Task: estimate the r²SCAN result for C3MnNTi3 (Pm-3m, No. 221).
Answer: magnetic moment per atom 0.4 μB per atom

Task: estimate the r2SCAN0 result for AlBO3 (Pbcn, No. 60).
Answer: magnetic moment per atom 0.0 μB per atom

Q: What does r2SCAN+rVV10 give for Cl6HgPb2 (P-6, No. 174)?
A: The magnetic moment per atom is 0.0 μB per atom.

Q: What does GGA-PBE give for AgF4Tl (I-4m2, No. 119)?
A: The magnetic moment per atom is 0.0 μB per atom.

Task: estimate the r2SCAN+D4 result for F2HfO6P2 (P-3m1, No. 164).
Answer: magnetic moment per atom 0.0 μB per atom

Task: estimate the r²SCAN result for Cs2LiO4V (I-4, No. 82).
Answer: magnetic moment per atom 0.0 μB per atom

Task: estimate the r²SCAN result for LiCoBO3 (P-1).
Answer: magnetic moment per atom 0.0 μB per atom

Q: What does r2SCAN+rVV10 give for K2PtSe2 (Immm)?
A: The magnetic moment per atom is 0.0 μB per atom.